First-principles data

1. α-cristobalite SiO2(101) with a single-silanol density of 4.9 nm⁻², reaction O-SiH2(NHtBu)* + iPrOH → O-SiH2(OiPr)* + tBuNH2 (co-reactant's ligand exchange; following O-H* + SiH2(NHtBu)2 → O-SiH2(NHtBu)* + tBuNH2; the grafted Si is bonded to one O of the surface), simulation box cross-sectional area: 1.63 nm2: rev-vdW-DF2//r²SCAN+rVV10 (remark: not checked against measurements) adsorption energy before reaction (negative if bound) -0.84 eV, reaction energy (from the separated reactants to the separated products) -0.14 eV, reaction energy (from the separated reactants to the separated products, at the best site found) -0.30 eV